Computed values

When the (311) surface of matsubaraite (Ti₅Sr₄Si₄O₂₂) [C2/m, no. 12] is calculated with r2SCAN, the E_vac − E_VBM is 6.47 eV.